Calculated properties

We ran GGA-PBEsol on Cr3N2 (space group R-3m) (-2.4% uniaxial strain along [1-100], other dimensions held) and found that its DOS near E_F (about ±0.2 eV) is 0.714 states/eV per atom, its ΔE vs. the undeformed cell is 9.542 meV per atom and its uniaxial tensile stress (negative in compression) is -15.54 GPa.
We ran LAK on MgSc3C (space group Pm-3m) and found that its DOS near E_F (about ±0.2 eV) is 0.836 states/eV per atom.
When CCo2 (space group Pnnm, no. 58) is calculated with rMS-RPBEl, the DOS near E_F (about ±0.2 eV) is 0.903 states/eV per atom.
When HfZrSnN (space group P-6m2) is calculated with GGA-PBEsol, the DOS near E_F (about ±0.2 eV) is 0.398 states/eV per atom, the Hill shear modulus is 80.97 GPa, the VRH Young's modulus is 206.9 GPa, the c11 is 244.2 GPa, the c12 is 97.51 GPa and the c13 is 112.8 GPa.
When L12 Al3Ti is calculated with PBEsol+SOC, the DOS near E_F (about ±0.2 eV) is 0.595 states/eV per atom.
When GaPdSc (space group P-6m2, no. 187) is calculated with BLYP, the DOS near E_F (about ±0.2 eV) is 0.640 states/eV per atom and the avg. Fermi velocity v_F is 4.177 10⁵ m/s.
We ran HSE06 hybrid DFT on La2NiSn3 (space group Pmm2, no. 25) (lattice fixed to that of La2NiGe3) and found that its DOS near E_F (about ±0.2 eV) is 0.311 states/eV per atom.
We ran EV93 on TlGaPAs (space group R3m) (on the lattice of InGaPAs) and found that its DOS near E_F (about ±0.2 eV) is 0.022 states/eV per atom.
When Ag4ScZr3 (space group I4mm, no. 107) is calculated with OFR2, the DOS near E_F (about ±0.2 eV) is 0.625 states/eV per atom.
We ran HSE06 hybrid DFT on C5NbSi3Ti (space group P3m1, no. 156) and found that its DOS near E_F (about ±0.2 eV) is 0.296 states/eV per atom.
When MgTaAu2 (space group Pmmm) is calculated with DFT-LDA, the DOS near E_F (about ±0.2 eV) is 0.563 states/eV per atom and the avg. Fermi velocity v_F is 6.657 10⁵ m/s.
We ran HSE06 hybrid DFT on HfMoS3Te (space group P3m1, no. 156) and found that its DOS near E_F (about ±0.2 eV) is 0.226 states/eV per atom.
When Hg3SeSnTe3 (space group P4/mmm, no. 123) (lattice fixed to that of Pb3SnSeTe3) is calculated with r2SCAN meta-GGA, the DOS near E_F (about ±0.2 eV) is 0.501 states/eV per atom.
When CrMoN (space group P4/nmm, no. 129) (lattice fixed to that of NbCrN) is calculated with DFT-LDA, the DOS near E_F (about ±0.2 eV) is 0.595 states/eV per atom.
When F5HgRb2 (space group P4/mmm, no. 123) (lattice fixed to that of Cs2HgF5) is calculated with HSE06 hybrid DFT, the DOS near E_F (about ±0.2 eV) is 0.595 states/eV per atom.
We ran optB88-vdW on AuTi3 (space group I4/mmm, no. 139) (lattice fixed to that of Ti3Cu) and found that its DOS near E_F (about ±0.2 eV) is 1.337 states/eV per atom.
When FeInRh2 (space group P4/mmm, no. 123) (pressure: 6 GPa) is calculated with r2SCAN meta-GGA, the DOS near E_F (about ±0.2 eV) is 0.571 states/eV per atom, the avg. Fermi velocity v_F is 3.386 10⁵ m/s, the spin polarisation near the Fermi level is -44.17 % and the largest local spin magnetic moment μ_spin is 3.451 μ_B.
We ran HSE06 hybrid DFT on Rh2B3 (space group P63/mmc) and found that its DOS near E_F (about ±0.2 eV) is 0.300 states/eV per atom.
We ran AM05 on ZrAgSn (space group P63mc) and found that its DOS near E_F (about ±0.2 eV) is 0.348 states/eV per atom.
When ordered Hf0.5Ti1.5Pd (space group P4mm, no. 99) is calculated with vdW-DF-cx, the DOS near E_F (about ±0.2 eV) is 0.694 states/eV per atom.
We ran HSEsol on MgP3 (space group R-3m, no. 166) and found that its DOS near E_F (about ±0.2 eV) is 0.219 states/eV per atom.
When HfSe2Te2Zr (space group C2/m, no. 12) (-2.4% (100) biaxial strain) is calculated with r2SCAN+D3(BJ), the DOS near E_F (about ±0.2 eV) is 0.140 states/eV per atom, the ΔE vs. the undeformed cell is 11.49 meV per atom and the average of the two in-plane principal stresses (tension taken as positive) is -2.708 GPa.
When Al3FeIr2 (space group P4/mmm, no. 123) is calculated with BLYP, the DOS near E_F (about ±0.2 eV) is 0.487 states/eV per atom and the largest local spin magnetic moment μ_spin is 0.003 μ_B.
When InPd2 (space group R3m, no. 160) is calculated with BEEF-vdW, the DOS near E_F (about ±0.2 eV) is 0.524 states/eV per atom, the intraband plasma frequency ω_p (isotropic average) is 5.803 eV, the ω_p (basal plane) is 5.835 eV, the Drude plasma frequency for light polarized along c is 5.739 eV, the direction-averaged resistivity scaling figure of merit (ρ_0λ) is 10.73 10⁻¹⁶ Ω m² and the (ρλ)_ab is 10.04 10⁻¹⁶ Ω m².